Simulation summary

r2SCAN+D4 predicts that MgEu9B20O41S2 [P63/m, #176] has a spin moment of Eu of 6.35 μB. DFT-r2SCAN predicts that EuB6 [Pm-3m, #221] has a spin moment of Eu of 6.72 μB. vdW-DF-cx gives Eu [Im-3m] a spin moment of Eu of 7.03 μB. In experiments on Eu (phase not stated), the ordered moment is 5.9 μB (for Eu, 4.2 K, neutron diffraction). PBE+D3 predicts that Eu3S4 [I-43d] has a spin moment of Eu of 6.42 μB.